* Σ85 (11 7 0)[001] symmetric tilt grain boundary in bcc Mo: r²SCAN (remark: not checked against measurements) work of separation relative to the crystal's relaxed free surfaces 4.55 J/m², work of separation of the perfect crystal along the grain boundary planes 6.57 J/m²